[band alignment in G0W0 (on r²SCAN's bands)] ordered Rb1.5Na0.5WO4 (P-3m1, No. 164), (01-11)-oriented surface (remark: about 1.7 eV more on a face of like energy): G₀W₀ ionisation potential (IP) = 7.04 eV, EA (G0W0, most stable surface) = -0.68 eV
[band alignment (HSE06, as a correction to r²SCAN+rVV10)] Al1 Ca3 Na3 Sb4 (P63mc, No. 186), (10-10)-oriented surface, atoms: as cut, against: water: HER driving force of conduction-band electrons at pH 7 from HSE06 = 2.58 eV, VBM offset below the O₂/H₂O redox level at pH 7 (HSE06) = -2.96 eV, lesser of the available HER and OER overpotentials in neutral water at the HSE06 level = -2.96 eV